Calculated properties

| compound | symmetry | theory | result |
|---|---|---|---|
| C6H14ClNO6 | P21 | r2SCAN+rVV10 | K/G 2.00; speed of longitudinal sound waves 3.90 km/s; S-wave velocity VS 2.14 km/s; Debye velocity 2.38 km/s; θ_Debye 345 K; κL,min 1.1 W/m·K |
| SrGa2Ge | Pnma | r²SCAN | real part of the dielectric constant at a wavelength of 633 nm -0.70; optical dielectric constant (imaginary part, 633 nm) 26 |
| Cu2ZnGa | Fm-3m | r²SCAN | distance between the nearest copper and gallium atoms 2.55 Å; distance between the nearest copper and zinc atoms 2.55 Å |
| Cs2LiGaCl6 | P-3m1 | r2SCAN+rVV10 | formation enthalpy -2.0 eV atom⁻¹ |